DFT results

conversion of the ring species cyclo[C(CH$_2$CH)CH(O)CHCHCHCH]* to cyclo[C(CHCH)CH(O)CHCHCHCH]* with release of H* onto Ru(10$\bar{1}$1) / rev-vdW-DF2 / TS C···H distance (bond cleavage) 1.50 angstrom / ν$_{imag}$ of the transition state (magnitude, slab frozen) 751 cm^-1 / Q$_{ads}$^TS (Bader, net) -1.27 e / zero-point energy correction to the forward activation energy -0.14 eV